{"compound": "amorphous SiO2 with 4.1 OH per nm²", "system": "band of the antisymmetric Hf-Cl stretch of Cl bonded to Hf (one mode per cell) at the reacting site after the step O-H* + HfCl4 → O-HfCl3* + HCl, 1.5 nm² cell", "method": "GGA-PBEsol", "remark": "not checked against measurements; one small patch, and a learned potential made the glass; the product may have lower forms; less sure, as it couples to atoms that were held", "absolute IR intensity A per cell (E-field perpendicular to the surface) [km/mol]": 2.7}